First-principles data

We ran HISS on Si-site As in beta-silicon nitride (net magnetization 1 μB (q = -4), 0 μB (q = -5)) (remark: it has rearranged away from the named sites; one charge is never the lowest (negative U); an unsure charge correction; the carrier changes its orbital on the way; such barriers missed their lab check, and real ones can be far lower) and found that its Eb,n (classical, CC diagram, q = -4 before capture) is 0.13 eV and its Marcus barrier for electron capture in charge state -4 is 0.07 eV. When the first intermediate in the aqueous cleavage of the In-O bond of In(OH)2(H2O)-OIn(OH)2(H2O) (a cluster model of In2O3) by H2O2 (keeping its O-O bond) (3 further explicit waters, etchant at 1 mol/L, a path on which the metal first binds the new group; at this point: with the bond whole and a new group other than water on the metal) is calculated with ωB97M-V/SMD//B3LYP-D4, the Wiberg bond order between the central In and the leaving O is 0.37, the IAO partial charge of the central In is 1.57 e and the leaving O atom charge (IAO) is -0.90 e. We ran HSE06 on r2SCAN+rVV10 geometries on the 180° domain wall on (11-20) in R3c LiTaO3 (the Y wall, at -2% biaxial strain across the polar axis) (remark: not checked against measurements) and found that its DW energy is 82.3 mJ/m² and its Ea for one-step motion of the whole domain wall, per unit area is 27.2 mJ/m². We ran ωB97M-V//ωB97X-D3(BJ) on gaseous Zn(EtCp)⁺ (singlet, cation of: (ethylcyclopentadienyl)zinc) and found that its E(triplet) − E(singlet) is 0.47 eV. We ran scalar-relativistic PBE0 on an isolated pair of neutral Si and V atoms (lowest electronic state found, head-on collision, by centre-of-mass energy) (remark: not checked against measurements) and found that its r_min at 1 eV is 1.697 Å, its r_min at 3 eV is 1.592 Å, its r_min at 10 eV is 1.395 Å, its r_min at 30 eV is 1.164 Å, its r_min at 100 eV is 0.915 Å and its r_min at 300 eV is 0.672 Å. When the aqueous equilibrium [PtCl3(OH)(H2O)2] ⇌ [PtCl3(OH)2(H2O)]⁻ + H⁺ is calculated with ωB97M-V/SMD//B3LYP-D4 with 12 explicit outer waters (remark: this method missed its lab check; the method's mean absolute error on like measurements is 1.6 log units; a species may have a lower form), the acid dissociation exponent at 25 °C is 2.9 and the standard Gibbs free energy change for the reaction at 25 °C is 16.8 kJ mol⁻¹. When a surface Al atom (bonded to 3 O, and to S of the adsorbate; 0.3 Å above the adsorbate-free surface's top heavy atom) beside intact adsorbed MeSH on bare α-Al2O3(0001) (coverage 0.73 per nm²) is calculated with HSE06 ΔSCF on r2SCAN+rVV10 geometries (remark: its lab check passed, but had no case like this; its calibration, in a metal, may not carry over), the Al 2p3/2 core-electron binding energy (CEBE) from the adsorbate-free substrate's vacuum level on a scale anchored to one measured line is 78.36 eV. We ran r2SCAN ΔSCF on r2SCAN+rVV10 geometries on a C atom (in a molecule with no bond to the surface; bonded to 2 H, O and C; one of 4 alike) of intact adsorbed Si(OEt)4 on amorphous SiO2 with 4.1 Si-CH3 per nm² (coverage 0.69 per nm²) (remark: not checked against measurements; one small patch, and a learned potential made the glass) and found that its core-level C 1s binding-energy shift (relative to C bonded to 2 H, O and C in gaseous Si(OEt)4) is -1.02 eV, its initial-state part of the C 1s shift (relative to C bonded to 2 H, O and C in gaseous Si(OEt)4) is -0.17 eV and its final-state (screening) part of the C 1s shift (relative to C bonded to 2 H, O and C in gaseous Si(OEt)4) is -0.85 eV. When magnesium-doped tetragonal ZrO2 (space group P42/nmc) with Mg on 3.12% of its cation sites and compensating vacancies on 1.56% of its O sites (on a (111) polar-phase template at -2% epitaxial strain, in its own energetically favored orientation, one Zr31MgO63 quasirandom configuration) is calculated with HSE06 on r2SCAN+rVV10 geometries (remark: the same calculation in r2SCAN+rVV10 missed its lab check), the energy relative to the polar orthorhombic Pca2_1 film is 1.9 meV per formula unit. We ran rev-vdW-DF2 on SiMe3(OH) adsorbed on bare W(110) (coverage 0.88 per nm², intact) (remark: the same calculation in r2SCAN+rVV10 missed its lab check) and found that its ΔE_ads (negative means binding) is -1.06 eV. We ran HSE06 on Ga-site Mg paired with a Ga vacancy defect in wurtzite gallium(III) nitride (P6_3mc) (charge -1, spin 3/2, about C1 symmetry, nucleus: N with 3 Ga at 1.93 Å, 3.51 Å from the atom with the most spin) and found that its spin-up minus spin-down p occupation in the atom's PAW sphere is 0.516 electrons. We ran r²SCAN on migration of the Ru interstitial in niobium(IV) carbide (NbC) (Fm-3m) (remark: not checked against measurements) and found that its activation energy for migration in three dimensions is 1.10 eV and its dissolution energy of Ru at the rate-limiting saddle point (reference: bulk ruthenium) is 8.73 eV.